DFT results

According to DFT (r2SCAN), BaYPd2P2 (space group P-3m1) has an unscreened Drude plasma energy of 3.72 eV, a lowest principal unscreened plasma frequency of 0.54 eV, a lowest plasmon energy of 12.85 eV, a solar absorptivity of the opaque material of 53 %, a daylight transmission at 10 nm thickness of 35 % and a hyperbolic spectral bandwidth Δ(ħω) of 0.81 eV.
According to DFT (r2SCAN), CaPd2Sb2 (space group I4/mmm, No. 139) has an unscreened Drude plasma energy of 5.11 eV, a lowest principal unscreened plasma frequency of 4.57 eV, a lowest plasmon energy of 12.41 eV, a plasmonic figure of merit −ε′/ε″ at 633 nm of 0.09, a solar absorptivity of the opaque material of 47 % and a daylight transmission at 10 nm thickness of 42 %.
At the DFT (r2SCAN) level, Zr5InSn3 (space group P63/mcm, No. 193) shows an unscreened Drude plasma energy of 2.66 eV, a lowest principal unscreened plasma frequency of 1.94 eV, a lowest plasmon energy of 15.71 eV, a solar absorptivity of the opaque material of 48 %, a daylight transmission at 10 nm thickness of 26 % and a hyperbolic spectral bandwidth Δ(ħω) of 0.00 eV.
At the DFT (r2SCAN) level, Ca4Pd3Ag (space group P4/mmm, No. 123) shows an unscreened Drude plasma energy of 4.76 eV, a lowest principal unscreened plasma frequency of 4.66 eV, a lowest plasmon energy of 9.59 eV, a plasmonic figure of merit −ε′/ε″ at 633 nm of 1.8, a solar absorptivity of the opaque material of 30 % and a daylight transmission at 10 nm thickness of 51 %.
According to DFT (r2SCAN), TiIrPdAl (space group I-4m2, No. 119) has an unscreened Drude plasma energy of 2.27 eV, a lowest principal unscreened plasma frequency of 1.92 eV, a lowest plasmon energy of 13.43 eV, a solar absorptivity of the opaque material of 46 %, a daylight transmission at 10 nm thickness of 20 % and a hyperbolic spectral bandwidth Δ(ħω) of 0.00 eV.
At the DFT (r2SCAN) level, La6Ru2In (space group C2/m, No. 12) shows an unscreened Drude plasma energy of 2.96 eV, a lowest principal unscreened plasma frequency of 2.79 eV, a lowest plasmon energy of 11.06 eV, a plasmonic figure of merit −ε′/ε″ at 633 nm of 0.02, a solar absorptivity of the opaque material of 40 % and a daylight transmission at 10 nm thickness of 20 %.
At the DFT (r2SCAN) level, SrPd2GaAl (space group P4/nmm) shows an unscreened Drude plasma energy of 4.87 eV, a lowest principal unscreened plasma frequency of 3.99 eV, a lowest plasmon energy of 11.74 eV, a plasmonic figure of merit −ε′/ε″ at 633 nm of 1.3, a solar absorptivity of the opaque material of 27 % and a daylight transmission at 10 nm thickness of 42 %.
At the DFT (r2SCAN) level, Cs2AlU3O12 (space group R-3m, No. 166) shows an unscreened Drude plasma energy of 1.23 eV, a lowest principal unscreened plasma frequency of 0.95 eV, a lowest plasmon energy of 0.96 eV, a spectral width of the transmission window above the plasmon of 2.19 eV, a solar absorptivity of the opaque material of 86 % and a daylight transmission at 10 nm thickness of 93 %.
According to DFT (r2SCAN), La2ScNiIr2Sn3 (space group Amm2, No. 38) has an unscreened Drude plasma energy of 2.75 eV, a lowest principal unscreened plasma frequency of 2.31 eV, a lowest plasmon energy of 14.10 eV, a solar absorptivity of the opaque material of 46 %, a daylight transmission at 10 nm thickness of 21 % and a hyperbolic spectral bandwidth Δ(ħω) of 0.00 eV.
At the DFT (r2SCAN) level, Ti3Ni2Al3 (space group P-62m, No. 189) shows an unscreened Drude plasma energy of 2.92 eV, a lowest principal unscreened plasma frequency of 2.22 eV, a lowest plasmon energy of 16.10 eV, a plasmonic figure of merit −ε′/ε″ at 633 nm of 0.22, a solar absorptivity of the opaque material of 39 % and a daylight transmission at 10 nm thickness of 21 %.
According to DFT (r2SCAN), In5Ge (space group Cmmm) has an unscreened Drude plasma energy of 8.08 eV, a lowest principal unscreened plasma frequency of 6.05 eV, a lowest plasmon energy of 11.81 eV, a plasmonic figure of merit −ε′/ε″ at 633 nm of 1.9, a solar absorptivity of the opaque material of 13 % and a daylight transmission at 10 nm thickness of 13 %.
At the DFT (r2SCAN) level, Sr2Au3In4Bi (space group P-4m2, No. 115) shows an unscreened Drude plasma energy of 4.04 eV, a lowest principal unscreened plasma frequency of 2.85 eV, a lowest plasmon energy of 11.13 eV, a plasmonic figure of merit −ε′/ε″ at 633 nm of 0.42, a solar absorptivity of the opaque material of 36 % and a daylight transmission at 10 nm thickness of 27 %.